Calculated properties

Q: What does MACE-MPA-0 (machine-learned potential) give for orthorhombic SmYCo in Immm, #71 (+0.5% (100) biaxial strain)?
A: The strain energy is 0.272 meV per atom and the average of the two in-plane principal stresses (tension taken as positive) is 0.347 GPa.

Q: What does LDA give for trigonal ZrSnPtS6 in P3m1, #156 (+1% (0001) biaxial strain)?
A: The conduction-band effective mass is 0.55 m0.

Task: estimate the mBEEF result for tetragonal SrCu2SiS4 in P-42c, #112 (P = 3 GPa).
Answer: computed band gap 1.38 eV
Experimentally, SrCu2SiS4 (trigonal) at ambient pressure has a band gap of 3.04 eV.

Q: What does LDA+SOC give for monoclinic Ca2IrAlO6 in C2/m, #12?
A: The computed band gap is 0.00 eV.

Q: What does GW (G0W0 from HSE06) give for monoclinic SbSc3Se6 in P21/m, #11?
A: The computed band gap is 1.93 eV.

Task: estimate the GGA-PBEsol result for V4GaSi in P4/mmm.
Answer: reflectance R at λ = 589 nm 51.72 %, refractive index at a wavelength of 589 nm 3.878, extinction coefficient at 589 nm 2.887, refractive index at a wavelength of 193 nm 1.918 and extinction coefficient at 193 nm 2.079

Q: What does HSE give for tetragonal InBi in P4/mmm, #123 (P = 1 GPa) (remark: doubtful)?
A: The average vF is 10.08 10⁵ m/s.

Q: What does GGA-PBEsol give for rhombohedral LaSn2BiO6 in R-3, #148?
A: The reciprocal of the direction-averaged inverse hole effective mass is 1.831 m0.

Task: estimate the r²SCAN result for tetragonal FePd4Ni4 in I4/mmm, #139.
Answer: magnetic moment 0.84 μB/atom

Task: estimate the GGA-PBEsol result for Sr3MnN3 in P63/m (+1% biaxial strain in the (0001) plane) (remark: doubtful).
Answer: spin polarization near EF 54.73 %

Q: What does BLYP give for monoclinic Cr2Ta2C3 in C2/m, #12 (remark: doubtful: it includes the strain energy of another functional's geometry)?
A: The E_form is -0.41 eV/atom.

Task: estimate the PET-OMat-S+D3(BJ) (machine-learned potential) result for monoclinic InAlTeSe2 in Cm, #8 (remark: without LO-TO splitting).
Answer: ω_max(Γ) 385 1/cm

Task: estimate the r²SCAN result for Ba2CaUO6 in Fm-3m.
Answer: E_form -3.37 eV/atom
Measurements on Ba2CaUO6 (perovskite type) find a formation enthalpy of -3295.8 kJ/mol, or -3.4159 eV/atom (298.15 K, solution calorimetry).

Task: estimate the PET-OMat-S (machine-learned potential) result for monoclinic ordered Ba0.5Ca0.5SrZnBi2 in Cm, #8 (+1.5% (001) biaxial strain).
Answer: strain energy 2.176 meV per atom and average of the two in-plane principal stresses (tension taken as positive) 0.672 GPa

Q: What does HSE give for HfSiSe in P4/nmm?
A: The computed band gap is 0.00 eV.

Task: estimate the HSE06+D3 result for C8H7NSe2 in P21.
Answer: calculated density 2.038 g/cc, average distance from each atom to its closest neighbor 1.189 Å, a 4.123 Å, unit-cell edge length b 7.245 Å, c-axis length 15.02 Å and interaxial angle β in the conventional cell 88.03 degrees

Q: What does GLLB-SC give for orthorhombic AgC6F5 in Cmcm, #63 (strained +3.38% in shear between [001] and [100])?
A: The conduction-band effective mass is 1.66 m0.

Q: What does HSE give for MoWCo4Ni2 in Cmmm (+2.4% biaxial strain in the (010) plane)?
A: The density of states within about 0.2 eV of the Fermi energy is 0.543 states/eV per atom, the strain energy is 14.27 meV per atom and the average of the two in-plane principal stresses (tension taken as positive) is 7.965 GPa.

Q: What does r²SCAN give for cubic ErZrCo2 in Fm-3m, #225 (+3% (110) biaxial strain) (remark: doubtful: the run may have ended in a false, metastable or unconverged electronic or spin state)?
A: The density of states within about 0.2 eV of the Fermi energy is 0.442 states/eV per atom, the average vF is 5.200 10⁵ m/s, the spin polarization near EF is 32.16 % and the maximum site-projected spin moment is 2.706 Bohr magnetons.

Task: estimate the PET-OMat-S (machine-learned potential) result for CeFe2Zn3 in P6/mmm.
Answer: highest zone-center phonon frequency of the computed cell 294.0 1/cm

Q: What does PET-OMat-S (machine-learned potential) give for monoclinic Pt16BiP in C2/m, #12?
A: The bulk modulus B is 189 GPa.

Task: estimate the PET-OMat-S (machine-learned potential) result for trigonal Ba3FeNb2O9 in P-3m1, #164 (remark: without LO-TO splitting).
Answer: ω_max(Γ) 744 1/cm

Q: What does PET-OMat-S (machine-learned potential) give for SrMoF6 in Fm-3m (remark: without LO-TO splitting)?
A: The ω_max(Γ) is 606 1/cm.

Q: What does TM give for monoclinic PbCd3S4 in Pm, #6 ((001) plane strained biaxially by +2.25%, remaining dimensions unchanged) (remark: doubtful: it relaxed to a cell whose proportions differ from the given one's by over 8%)?
A: The conduction-band effective mass is 0.35 m0.